{"formula": "Ba-Pd-Sn compound BaPdSn2", "sg": "No. 166", "xc": "r2SCAN", "reflectance (450 nm) [%]": 40, "reflectance (550 nm) [%]": 41, "reflectance (633 nm) [%]": 43, "reflectance (650 nm) [%]": 44}